amorphous phase of InGaZnO4 (3 K/ps quench), O atom (bonded to 1 In, 1 Ga and 1 Zn; 3.03 Å from the defect) at an O vacancy holding two H (charge +2; as one H on metal and a hydroxyl; the missing O was bonded to 1 In, 1 Ga and 2 Zn; nearest metals Ga at 1.9 Å, Zn at 2.1 Å, Zn at 2.5 Å, In at 2.6 Å and Ga at 3.5 Å) by DFT (r2SCAN) (remark: not checked against measurements; a learned potential made the glass; includes a lasting rearrangement of the glass; without the cell's charged background, about 0.2 eV higher per unit of positive charge; with the core hole its sign may differ) => initial-state O 1s core-level binding energy shift relative to the O average in the defect-free film 0.49 eV, O 1s binding energy shift without final-state effects, relative to the same atom in the absence of the defect 0.18 eV